r²SCAN predicts that In₃Pd₂La₃ [C2/m, #12] has a La-5d N(EF) per eV per La atom of 0.83, a La-4f N(EF) per eV per La atom of 0.076, a Pd-4d N(EF) per eV per Pd atom of 0.16, an In-5s N(EF) per eV per In atom of 0.036 and an In-5p N(EF) per eV per In atom of 0.37. r²SCAN predicts that CuNiBaGe₂ [I-4m2, #119] has a Ba-5d N(EF) per eV per Ba atom of 0.54, a Ni-3d N(EF) per eV per Ni atom of 0.68, a Cu-3d N(EF) per eV per Cu atom of 0.17, a Ge-4s N(EF) per eV per Ge atom of 0.044 and a Ge-4p N(EF) per eV per Ge atom of 0.57.